Computed values

Q: What does r²SCAN-D4//ωB97X-D3(BJ) give for the electron-induced cleavage of a free Ir(CO)(NH3) molecule into neutral Ir(NH3), the CO⁺ fragment ion and 2 outgoing electrons (remark: not checked against measurements)?
A: The 0 K thermochemical limit for the reaction is 17.74 eV.

Task: estimate the r²SCAN-D4//ωB97X-D3(BJ) result for the dissociative attachment process e + RuO2I2 → O + RuOI2⁻ in the gas phase (remark: not checked against measurements).
Answer: 0 K thermochemical limit for the reaction 1.65 eV

Task: estimate the PBE0-D3(BJ)//ωB97X-D3(BJ) result for the dissociative attachment process e + AuBr2 → Br + AuBr⁻ in the gas phase (remark: not checked against measurements).
Answer: 0 K thermochemical limit for the reaction 0.23 eV

Task: estimate the ωB97M-V//ωB97X-D3(BJ) result for the dipolar dissociation (DD) channel e⁻ + WSF2 → F⁻ + [WSF]⁺ + e⁻ (gas phase) (remark: not checked against measurements).
Answer: 0 K thermochemical limit for the reaction 11.27 eV